compound; symmetry; theory; result
B2 AgCd; -; PBEsol; "DOS within ~0.2 eV of E_F 0.254 states/eV per atom; average v_F 15.13 10⁵ m/s"
TaVS₅; P1̄; PET-OMAD-S (machine-learned potential); "Voigt–Reuss–Hill shear modulus 40.74 GPa; Young's modulus E in the Hill approximation 97.78 GPa; polycrystalline Poisson's ratio ν (Hill average) 0.200; longitudinal sound speed in the polycrystalline material 4.635 km s⁻¹; polycrystalline transverse sound velocity 2.838 km s⁻¹; Debye temperature Θ_D from the average sound velocity 353.4 K"